Relaxed structures from a DFT study of Sn on Al's site at the threading edge (a-type) dislocation in AlN (P63mc)

They can include metastable forms and reference structures, such as a clean host or a free molecule. Learned potentials proposed many of the starting structures, and made any amorphous part.

The defect in the dipole's cell (Al339N340Sn, charge -2, net moment 1 μB), relaxed in r2SCAN:
680
Lattice="26.4386 0 -0.0002 1.6211 26.9622 -0.0001 0 0 9.9566" pbc="T T T"
N 8.998 9.055 1.827
N 22.236 16.192 1.829
N 23.636 18.917 1.809
N 22.168 0.134 1.9
N 18.893 0.185 1.902
N 25.472 0.241 1.897
N 2.358 0.418 1.897
N 15.553 0.392 1.903
N 5.673 0.594 1.9
N 12.238 0.586 1.902
N 8.956 0.675 1.903
N 20.553 2.812 1.898
N 23.785 2.816 1.898
N 0.62 2.921 1.899
N 17.306 2.903 1.902
N 3.935 3.093 1.901
N 13.996 3.094 1.904
N 7.293 3.304 1.904
N 10.641 3.311 1.906
N 19 5.517 1.898
N 22.176 5.47 1.895
N 25.361 5.505 1.896
N 2.148 5.627 1.901
N 15.794 5.646 1.904
N 5.442 5.844 1.909
N 12.505 5.872 1.913
N 8.983 6.247 1.938
N 20.661 8.185 1.887
N 23.723 8.169 1.886
N 17.623 8.293 1.888
N 26.779 8.251 1.887
N 3.346 8.435 1.885
N 14.641 8.481 1.886
N 6.228 8.724 1.863
N 11.773 8.762 1.862
N 22.204 10.873 1.875
N 25.193 10.911 1.877
N 19.227 10.965 1.878
N 1.705 11.085 1.881
N 16.294 11.163 1.882
N 4.608 11.342 1.877
N 13.391 11.388 1.877
N 7.5 11.603 1.864
N 10.494 11.618 1.864
N 20.739 13.616 1.863
N 23.696 13.563 1.861
N 26.621 13.732 1.872
N 17.839 13.856 1.877
N 3.083 13.991 1.879
N 14.919 14.053 1.877
N 6.005 14.214 1.876
N 11.991 14.24 1.875
N 8.997 14.297 1.875
N 25.128 16.348 1.852
N 19.382 16.547 1.869
N 1.563 16.648 1.874
N 16.447 16.73 1.872
N 4.497 16.855 1.878
N 13.498 16.894 1.877
N 7.487 16.966 1.88
N 10.501 16.978 1.88
N 21.059 19.202 1.865
N 26.406 19.292 1.86
N 18.06 19.395 1.86
N 2.908 19.492 1.876
N 15.07 19.547 1.876
N 5.925 19.617 1.882
N 12.037 19.645 1.883
N 8.98 19.669 1.884
N 24.146 21.772 1.878
N 27.437 22.037 1.886
N 4.201 22.205 1.888
N 16.796 22.152 1.885
N 7.373 22.307 1.89
N 10.525 22.334 1.891
N 13.662 22.281 1.89
N 22.137 24.388 1.905
N 25.522 24.509 1.895
N 2.422 24.714 1.892
N 18.709 24.672 1.902
N 5.704 24.879 1.894
N 15.409 24.851 1.895
N 8.945 24.973 1.896
N 12.167 24.965 1.897
N 19.916 22.001 1.981
Al 22.233 17.92 2.448
Al 22.781 20.458 2.445
Al 22.164 1.939 2.476
Al 18.916 1.987 2.478
Al 25.438 2.035 2.477
Al 2.308 2.204 2.479
Al 15.615 2.176 2.481
Al 5.643 2.391 2.48
Al 12.289 2.383 2.481
Al 8.969 2.483 2.48
Al 20.576 4.607 2.481
Al 23.772 4.611 2.48
Al 0.558 4.71 2.482
Al 17.372 4.699 2.482
Al 3.832 4.876 2.485
Al 14.111 4.879 2.487
Al 7.189 5.088 2.507
Al 10.753 5.099 2.505
Al 19.108 7.314 2.484
Al 22.187 7.265 2.483
Al 25.276 7.3 2.484
Al 1.91 7.416 2.488
Al 16.06 7.44 2.488
Al 4.916 7.607 2.491
Al 13.077 7.636 2.491
Al 7.752 7.913 2.495
Al 10.263 7.94 2.501
Al 20.69 9.979 2.481
Al 23.707 9.961 2.481
Al 26.716 10.045 2.483
Al 17.703 10.094 2.483
Al 3.238 10.232 2.484
Al 14.767 10.286 2.482
Al 6.14 10.501 2.481
Al 11.868 10.536 2.481
Al 9.002 10.753 2.48
Al 22.203 12.658 2.473
Al 25.195 12.694 2.476
Al 19.231 12.76 2.476
Al 1.7 12.88 2.479
Al 16.321 12.973 2.478
Al 4.607 13.132 2.481
Al 13.405 13.179 2.48
Al 7.52 13.355 2.484
Al 10.484 13.369 2.484
Al 23.709 15.33 2.465
Al 20.723 15.397 2.467
Al 26.634 15.519 2.472
Al 17.863 15.674 2.472
Al 3.086 15.788 2.478
Al 14.934 15.853 2.476
Al 6.018 15.989 2.483
Al 11.985 16.017 2.481
Al 8.999 16.069 2.483
Al 25.098 18.122 2.455
Al 1.49 18.447 2.472
Al 19.504 18.396 2.468
Al 16.537 18.534 2.469
Al 4.446 18.642 2.478
Al 7.466 18.748 2.48
Al 13.538 18.683 2.477
Al 10.507 18.761 2.48
Al 25.896 21.033 2.451
Al 18.351 21.181 2.474
Al 2.648 21.265 2.467
Al 15.21 21.335 2.469
Al 5.814 21.399 2.474
Al 12.088 21.432 2.477
Al 8.959 21.455 2.477
Al 23.867 23.562 2.457
Al 20.326 23.671 2.495
Al 27.242 23.809 2.465
Al 17.021 23.921 2.466
Al 4.099 23.986 2.471
Al 7.345 24.094 2.475
Al 10.557 24.122 2.476
Al 13.768 24.065 2.473
Al 22.14 26.218 2.471
Al 25.458 26.306 2.47
Al 18.799 26.435 2.476
Al 2.351 26.496 2.473
Al 15.483 26.634 2.476
Al 5.668 26.668 2.475
Al 8.95 26.769 2.476
Al 12.204 26.759 2.477
N 7.719 7.83 4.349
N 9.003 10.722 4.336
N 23.712 15.308 4.34
N 20.705 15.354 4.343
N 22.182 17.905 4.309
N 25.101 18.093 4.322
N 22.877 20.544 4.322
N 18.912 2.015 4.391
N 22.167 1.965 4.388
N 25.443 2.065 4.386
N 2.312 2.236 4.388
N 15.613 2.207 4.392
N 5.649 2.421 4.394
N 12.281 2.415 4.396
N 8.967 2.509 4.395
N 20.578 4.622 4.385
N 23.774 4.627 4.384
N 0.557 4.73 4.385
N 17.374 4.715 4.388
N 3.829 4.9 4.39
N 14.113 4.9 4.394
N 7.207 5.124 4.399
N 10.736 5.132 4.401
N 19.113 7.31 4.377
N 22.188 7.264 4.376
N 25.274 7.299 4.376
N 1.898 7.41 4.375
N 16.074 7.428 4.376
N 4.886 7.585 4.369
N 13.109 7.608 4.37
N 10.292 7.845 4.35
N 23.71 9.949 4.369
N 20.688 9.964 4.369
N 26.723 10.03 4.37
N 17.696 10.072 4.371
N 3.246 10.211 4.371
N 14.761 10.261 4.372
N 6.146 10.473 4.362
N 11.863 10.504 4.361
N 22.202 12.636 4.358
N 19.215 12.729 4.362
N 25.207 12.675 4.361
N 1.719 12.856 4.367
N 16.304 12.942 4.369
N 4.624 13.108 4.368
N 13.388 13.152 4.367
N 7.53 13.333 4.359
N 10.476 13.347 4.359
N 26.651 15.494 4.356
N 17.84 15.633 4.362
N 3.102 15.764 4.367
N 14.914 15.826 4.367
N 6.028 15.972 4.367
N 11.972 15.998 4.367
N 8.998 16.054 4.367
N 19.452 18.32 4.352
N 1.495 18.424 4.362
N 16.506 18.507 4.361
N 4.45 18.629 4.37
N 7.465 18.741 4.373
N 13.521 18.669 4.37
N 10.5 18.753 4.373
N 25.926 21.046 4.371
N 18.256 21.165 4.367
N 2.655 21.27 4.378
N 15.184 21.336 4.372
N 5.814 21.405 4.38
N 12.077 21.435 4.379
N 8.955 21.46 4.38
N 23.88 23.607 4.383
N 20.36 23.709 4.412
N 27.248 23.841 4.381
N 4.103 24.01 4.383
N 17.006 23.959 4.383
N 7.346 24.113 4.384
N 10.553 24.138 4.384
N 13.76 24.086 4.385
N 22.14 26.254 4.393
N 25.465 26.345 4.386
N 2.358 26.532 4.385
N 18.799 26.466 4.391
N 5.673 26.698 4.388
N 15.474 26.671 4.391
N 8.951 26.793 4.389
N 12.199 26.785 4.39
Al 5.431 5.852 4.946
Al 12.525 5.876 4.946
Al 8.995 6.302 4.867
Al 9 8.997 4.949
Al 22.214 16.215 4.949
Al 23.566 18.916 4.917
Al 24.143 21.766 4.928
Al 22.16 0.146 4.96
Al 18.885 0.194 4.963
Al 25.468 0.263 4.962
Al 2.356 0.443 4.965
Al 15.564 0.399 4.968
Al 5.675 0.615 4.965
Al 12.244 0.601 4.966
Al 8.961 0.689 4.965
Al 20.55 2.821 4.965
Al 23.783 2.83 4.964
Al 0.617 2.942 4.964
Al 17.306 2.917 4.965
Al 3.933 3.117 4.964
Al 14.002 3.109 4.965
Al 7.295 3.328 4.958
Al 10.645 3.33 4.959
Al 19.004 5.523 4.966
Al 22.175 5.477 4.966
Al 25.356 5.515 4.965
Al 2.137 5.639 4.962
Al 15.807 5.651 4.962
Al 20.662 8.183 4.969
Al 23.721 8.169 4.969
Al 26.775 8.249 4.97
Al 17.628 8.286 4.97
Al 3.339 8.423 4.971
Al 14.651 8.465 4.97
Al 6.231 8.692 4.962
Al 11.771 8.725 4.963
Al 22.202 10.87 4.968
Al 25.195 10.907 4.969
Al 19.22 10.957 4.968
Al 1.712 11.073 4.97
Al 16.289 11.148 4.968
Al 4.619 11.322 4.969
Al 13.384 11.367 4.969
Al 7.513 11.576 4.968
Al 10.487 11.591 4.968
Al 20.73 13.61 4.964
Al 23.693 13.564 4.964
Al 26.628 13.723 4.966
Al 17.83 13.843 4.961
Al 3.095 13.974 4.968
Al 14.912 14.038 4.967
Al 6.019 14.196 4.97
Al 11.983 14.223 4.97
Al 9 14.284 4.97
Al 25.117 16.349 4.956
Al 19.379 16.54 4.95
Al 1.562 16.632 4.963
Al 16.449 16.72 4.961
Al 4.501 16.841 4.97
Al 13.497 16.882 4.969
Al 7.49 16.957 4.971
Al 10.502 16.97 4.971
Al 21.016 19.282 4.954
Al 26.362 19.273 4.959
Al 18.076 19.383 4.955
Al 2.888 19.481 4.969
Al 15.081 19.541 4.966
Al 5.918 19.613 4.971
Al 12.042 19.641 4.97
Al 8.98 19.667 4.971
Al 19.927 21.889 5.012
Al 27.422 22.044 4.956
Al 4.193 22.214 4.966
Al 16.805 22.158 4.966
Al 7.372 22.315 4.968
Al 10.53 22.339 4.969
Al 13.675 22.282 4.968
Al 22.119 24.394 4.96
Al 25.506 24.527 4.956
Al 18.73 24.648 4.978
Al 2.412 24.735 4.962
Al 5.702 24.897 4.966
Al 15.423 24.862 4.967
Al 8.949 24.987 4.967
Al 12.176 24.976 4.967
N 6.228 8.724 6.841
N 11.773 8.762 6.841
N 8.998 9.055 6.806
N 7.5 11.603 6.842
N 10.494 11.618 6.842
N 20.74 13.617 6.842
N 23.696 13.564 6.839
N 26.621 13.732 6.85
N 22.235 16.195 6.808
N 25.129 16.348 6.83
N 19.383 16.55 6.844
N 16.445 16.728 6.849
N 23.643 18.909 6.768
N 26.407 19.293 6.841
N 18.053 19.385 6.831
N 24.157 21.777 6.84
N 19.863 22.018 6.839
N 22.167 0.134 6.876
N 18.892 0.184 6.882
N 25.472 0.242 6.875
N 2.358 0.418 6.875
N 15.551 0.395 6.881
N 5.673 0.594 6.878
N 12.237 0.588 6.88
N 8.956 0.675 6.881
N 20.553 2.812 6.877
N 23.785 2.816 6.876
N 0.62 2.921 6.877
N 17.306 2.904 6.881
N 3.935 3.093 6.879
N 13.995 3.095 6.882
N 7.293 3.304 6.883
N 10.641 3.311 6.884
N 19 5.517 6.876
N 22.176 5.47 6.873
N 25.361 5.505 6.874
N 2.148 5.627 6.88
N 15.794 5.646 6.882
N 5.442 5.844 6.888
N 12.505 5.872 6.891
N 8.983 6.247 6.916
N 20.661 8.185 6.865
N 23.723 8.169 6.865
N 17.623 8.293 6.867
N 26.779 8.251 6.866
N 3.346 8.435 6.863
N 14.641 8.481 6.864
N 22.204 10.874 6.854
N 25.192 10.911 6.855
N 19.227 10.966 6.856
N 1.705 11.085 6.859
N 16.295 11.163 6.86
N 4.608 11.342 6.856
N 13.391 11.387 6.855
N 17.839 13.856 6.854
N 3.083 13.991 6.857
N 14.919 14.053 6.855
N 6.005 14.214 6.854
N 11.991 14.24 6.853
N 8.997 14.297 6.853
N 1.564 16.647 6.853
N 4.498 16.855 6.857
N 13.497 16.893 6.856
N 7.487 16.966 6.858
N 10.501 16.978 6.858
N 21.061 19.23 6.861
N 2.909 19.492 6.854
N 15.067 19.547 6.856
N 5.925 19.617 6.86
N 12.035 19.645 6.861
N 8.979 19.669 6.862
N 27.438 22.037 6.858
N 4.202 22.205 6.865
N 16.774 22.16 6.851
N 7.373 22.307 6.868
N 10.523 22.334 6.868
N 13.658 22.281 6.865
N 22.143 24.386 6.88
N 25.523 24.509 6.873
N 2.422 24.714 6.87
N 18.694 24.683 6.879
N 5.704 24.879 6.872
N 15.405 24.854 6.875
N 8.945 24.974 6.874
N 12.166 24.966 6.875
Al 23.709 15.331 7.443
Al 20.723 15.399 7.443
Al 17.863 15.675 7.446
Al 22.232 17.93 7.409
Al 25.099 18.121 7.437
Al 19.504 18.4 7.434
Al 16.532 18.53 7.446
Al 22.832 20.456 7.428
Al 25.902 21.037 7.431
Al 18.324 21.176 7.413
Al 2.649 21.265 7.443
Al 23.871 23.561 7.434
Al 20.319 23.67 7.416
Al 27.243 23.809 7.442
Al 17.015 23.921 7.446
Al 4.099 23.986 7.448
Al 22.141 26.216 7.446
Al 25.458 26.307 7.447
Al 22.164 1.938 7.454
Al 18.916 1.987 7.456
Al 25.438 2.035 7.455
Al 2.308 2.204 7.457
Al 15.615 2.178 7.46
Al 5.643 2.391 7.458
Al 12.288 2.384 7.46
Al 8.968 2.484 7.459
Al 20.576 4.607 7.459
Al 23.772 4.611 7.458
Al 0.558 4.71 7.46
Al 17.372 4.699 7.461
Al 3.832 4.876 7.464
Al 14.111 4.88 7.465
Al 7.188 5.088 7.485
Al 10.753 5.099 7.483
Al 19.108 7.314 7.463
Al 22.187 7.265 7.461
Al 25.276 7.3 7.462
Al 1.91 7.416 7.466
Al 16.06 7.44 7.466
Al 4.916 7.607 7.469
Al 13.077 7.636 7.469
Al 7.752 7.913 7.474
Al 10.263 7.94 7.479
Al 20.69 9.98 7.459
Al 23.707 9.961 7.459
Al 26.715 10.045 7.461
Al 17.703 10.094 7.461
Al 3.238 10.232 7.462
Al 14.767 10.286 7.46
Al 6.14 10.501 7.459
Al 11.868 10.536 7.459
Al 9.002 10.753 7.458
Al 22.203 12.659 7.451
Al 25.195 12.695 7.454
Al 19.231 12.761 7.454
Al 1.7 12.88 7.458
Al 16.322 12.973 7.455
Al 4.607 13.132 7.459
Al 13.405 13.179 7.458
Al 7.52 13.355 7.462
Al 10.484 13.369 7.462
Al 26.634 15.519 7.451
Al 3.086 15.788 7.457
Al 14.933 15.852 7.454
Al 6.018 15.989 7.461
Al 11.984 16.017 7.46
Al 8.999 16.068 7.462
Al 1.491 18.447 7.451
Al 4.446 18.642 7.457
Al 7.465 18.748 7.459
Al 13.536 18.683 7.455
Al 10.507 18.761 7.458
Al 15.203 21.336 7.452
Al 5.814 21.399 7.451
Al 12.086 21.432 7.454
Al 8.958 21.455 7.455
Al 7.344 24.095 7.453
Al 10.556 24.122 7.454
Al 13.766 24.065 7.451
Al 18.796 26.439 7.46
Al 2.352 26.497 7.451
Al 15.482 26.636 7.455
Al 5.668 26.668 7.453
Al 8.95 26.769 7.454
Al 12.203 26.76 7.455
N 4.886 7.585 9.347
N 13.108 7.607 9.349
N 7.719 7.83 9.327
N 10.292 7.844 9.329
N 23.71 9.948 9.347
N 20.688 9.963 9.347
N 26.723 10.03 9.348
N 17.696 10.071 9.349
N 3.246 10.211 9.349
N 6.146 10.473 9.34
N 11.862 10.503 9.339
N 9.003 10.722 9.315
N 22.203 12.635 9.336
N 19.214 12.727 9.34
N 25.208 12.674 9.339
N 1.72 12.855 9.345
N 16.301 12.938 9.346
N 4.625 13.108 9.346
N 13.386 13.15 9.345
N 7.529 13.333 9.337
N 10.475 13.346 9.337
N 23.715 15.304 9.318
N 20.704 15.352 9.322
N 26.654 15.491 9.334
N 17.831 15.621 9.338
N 3.103 15.763 9.345
N 14.907 15.819 9.344
N 6.029 15.972 9.345
N 11.969 15.997 9.345
N 8.997 16.054 9.345
N 22.201 17.896 9.277
N 25.11 18.088 9.305
N 19.424 18.288 9.325
N 1.501 18.423 9.339
N 16.483 18.487 9.339
N 4.452 18.629 9.349
N 13.514 18.667 9.348
N 23.008 20.538 9.272
N 18.154 21.114 9.294
N 20.385 23.787 9.34
N 18.912 2.017 9.369
N 22.17 1.97 9.366
N 25.444 2.067 9.364
N 2.313 2.237 9.366
N 15.612 2.207 9.371
N 5.649 2.422 9.372
N 12.281 2.415 9.375
N 8.967 2.509 9.374
N 20.578 4.622 9.363
N 23.774 4.629 9.362
N 0.557 4.73 9.364
N 17.374 4.715 9.367
N 3.829 4.9 9.369
N 14.113 4.9 9.372
N 7.207 5.124 9.377
N 10.736 5.132 9.379
N 19.112 7.309 9.355
N 22.188 7.264 9.354
N 25.274 7.3 9.354
N 1.899 7.411 9.353
N 16.074 7.427 9.354
N 14.76 10.259 9.35
N 7.465 18.741 9.351
N 10.497 18.753 9.351
N 25.963 21.056 9.352
N 2.666 21.272 9.356
N 15.164 21.337 9.356
N 5.817 21.405 9.358
N 12.071 21.436 9.357
N 8.954 21.46 9.358
N 23.892 23.612 9.364
N 27.255 23.845 9.359
N 4.105 24.011 9.361
N 17.007 23.953 9.366
N 7.346 24.114 9.362
N 10.553 24.139 9.363
N 13.757 24.087 9.363
N 22.15 26.27 9.37
N 25.469 26.349 9.364
N 2.36 26.535 9.363
N 18.797 26.467 9.374
N 5.674 26.699 9.366
N 15.474 26.67 9.369
N 8.951 26.794 9.367
N 12.198 26.786 9.368
Al 8.995 6.301 9.845
Al 18.886 0.195 9.94
Al 22.167 0.154 9.939
Al 25.47 0.266 9.94
Al 2.357 0.445 9.943
Al 15.563 0.399 9.947
Al 5.675 0.616 9.943
Al 12.244 0.601 9.944
Al 8.96 0.69 9.943
Al 20.551 2.822 9.943
Al 23.785 2.833 9.942
Al 0.618 2.943 9.943
Al 17.306 2.917 9.944
Al 3.934 3.118 9.942
Al 14.002 3.109 9.944
Al 7.295 3.329 9.937
Al 10.646 3.33 9.937
Al 19.004 5.523 9.944
Al 22.175 5.477 9.944
Al 25.356 5.516 9.943
Al 2.137 5.639 9.94
Al 15.807 5.651 9.94
Al 5.431 5.852 9.925
Al 12.525 5.875 9.924
Al 20.662 8.183 9.947
Al 23.721 8.169 9.947
Al 26.775 8.249 9.948
Al 17.628 8.285 9.948
Al 3.339 8.423 9.949
Al 14.65 8.465 9.949
Al 6.231 8.692 9.941
Al 11.771 8.724 9.941
Al 9 8.997 9.928
Al 22.202 10.869 9.946
Al 25.195 10.906 9.947
Al 19.22 10.955 9.946
Al 1.712 11.072 9.948
Al 16.288 11.145 9.946
Al 4.619 11.322 9.947
Al 13.383 11.366 9.947
Al 7.513 11.576 9.946
Al 10.486 11.591 9.947
Al 20.729 13.607 9.942
Al 23.695 13.562 9.942
Al 26.629 13.722 9.944
Al 17.827 13.836 9.94
Al 3.095 13.974 9.946
Al 14.909 14.034 9.945
Al 6.019 14.196 9.949
Al 11.982 14.223 9.948
Al 8.999 14.284 9.948
Al 22.217 16.207 9.927
Al 25.121 16.345 9.935
Al 19.365 16.517 9.931
Al 1.563 16.632 9.941
Al 16.44 16.707 9.941
Al 4.501 16.841 9.948
Al 13.494 16.881 9.946
Al 7.49 16.957 9.95
Al 10.501 16.97 9.949
Al 23.58 18.921 9.906
Al 20.989 19.164 9.931
Al 26.37 19.275 9.933
Al 18.041 19.359 9.929
Al 2.891 19.481 9.947
Al 15.071 19.54 9.942
Al 5.919 19.613 9.95
Al 12.038 19.642 9.948
Al 8.979 19.667 9.95
Sn 20.191 21.677 9.904
Al 24.192 21.769 9.914
Al 27.442 22.049 9.939
Al 4.198 22.216 9.944
Al 16.793 22.151 9.948
Al 7.373 22.316 9.947
Al 10.527 22.339 9.948
Al 13.665 22.284 9.948
Al 22.139 24.423 9.934
Al 25.514 24.533 9.934
Al 2.415 24.739 9.941
Al 5.703 24.899 9.944
Al 15.424 24.861 9.944
Al 8.949 24.988 9.945
Al 12.175 24.977 9.945
Al 18.736 24.642 9.953
